Crystal  Symmetry  Theory  Remark  Enthalpy of mixing ΔH<sub>mix</sub> from the P4/mmm end members HfPt<sub>6</sub>Ga and HfPt<sub>6</sub>Al [meV per atom]
Hf2Pt12AlGa  I4/mmm  rev-vdW-DF2  doubtful: it includes the strain energy of another functional's geometry  0.669